DFT results

Crystal	Symmetry	Case	Functional	Remark	Result
Al3 Cr1 O8 Zn2	R-3m	point defect Co_Cr, 1 in every 4 substituted	PBEsol+DMFT	-	largest paramagnetic-state d-shell local moment at long times 3.751 Bohr magnetons; largest instantaneous d-shell moment m_inst 3.780 Bohr magnetons
Fe3Al	Fm-3m	V substituting for Fe (next to 4 Al and 4 Fe), 1 in 24	PBEsol+DMFT	-	largest paramagnetic-state d-shell local moment at long times 2.205 Bohr magnetons; largest instantaneous d-shell moment m_inst 2.533 Bohr magnetons
ZnSnSb2	I-42d	Ta substituting for Sn, 1 in 8	PBEsol	-	net spin magnetisation per cell 0.926 Bohr magnetons; maximum spin magnetic moment on a single atom 0.471 Bohr magnetons
Bi2 Ga1 Hf6	P-62m	-	HSE12s	-	near-Fermi-level density of states (DOS, window half-width ≈ 0.2 eV) 0.262 states/eV per atom
(10-10) Ir1 P1 Ti1 surface	P-62m	21.5-Å-thick slab	vdW-DF2	doubtful: it includes the strain energy of another functional's geometry	surface energy σ 1.60 J/m2
Ni1 Si1 Sn1 Sr1	Pm	-	SevenNet-0 (machine-learned potential)	-	V/N 21.8 A^3/atom
Au2 Ba1 Ga1 Mg1	I-4m2	neutral point defect Mg_Au, relative to the pure elements, supercell of 25 atoms	HSE06	doubtful: it includes the strain energy of another functional's geometry	ΔEf 1.35 eV
NiCl2	P63mc	-	r2SCAN+rVV10	doubtful	CBM effective mass 1.46 mₑ
VMoGe4	Cmme	-	rSCAN	-	near-Fermi-level density of states (DOS, window half-width ≈ 0.4 eV) 0.355 states/eV per atom
(0 1 0) Al2 As1 Ga2 Sb3 surface	Cm	10.7-Å-thick slab	rMS-RPBEl	-	EA 4.05 eV
Zn6S3Se2Te	Cm	neutral Zn vacancy (next to 1 S, 1 Se and 2 Te), 36-atom cell, from the pure elements	HSE06	-	ΔEf 2.56 eV
Cr2 Hf1 N5 Zr2	C2/m	-	r2SCAN	-	heat of formation -1.43 eV atom⁻¹
TiO2-II	Pbcn	P substituting for Ti, 1 in 16	PBEsol	-	substitution energy E_sub 4.59 eV
E-phase TiNiSi	-	-	HISS	-	near-Fermi-level density of states (DOS, window half-width ≈ 0.4 eV) 0.196 states/eV per atom
Cu1 Pd9 Pt2	P4/mmm	neutral point defect Va_Cu, 48-site supercell	r2SCAN	-	near-Fermi-level density of states (DOS, window half-width ≈ 0.4 eV) 1.476 states/eV per atom
(0001) Bi8 Pd3 Pt1 surface	R-3	7.8-Å-thick slab	PBEsol	-	theoretical band-gap energy 0.00 eV